Computed values

Crystal  Space group  Case  Functional  Result
SrAgVTe3  P21/m  -  DFT (PBEsol)  N(E) within ~0.4 eV of E$_{F}$ 0.510 states/eV per atom; DOS spin polarization near E$_{F}$ 86.54 %; isotropic shear modulus μ (Hill approximation) 20.40 GPa; aggregate Young's modulus Y (VRH) 52.87 GPa; largest local spin magnetic moment μ$_{spin}$ 2.131 μB; Poisson's ratio (Hill) 0.296
tetragonal intermetallic Sc$_{2}$HfIr$_{9}$  P4/mmm  -  DFT (PBEsol)  N(E) within ~0.4 eV of E$_{F}$ 0.881 states/eV per atom
Y3PtAl3Ge2  P-62m  -  HISS+SOC  N(E) within ~0.4 eV of E$_{F}$ 0.322 states/eV per atom
hexagonal Zr$_{3}$N$_{2}$S  P6$_{3}$/mmc  Se atom occupying a S lattice site, 1 out of 6  DFT (PBEsol)  N(E) within ~0.4 eV of E$_{F}$ 0.294 states/eV per atom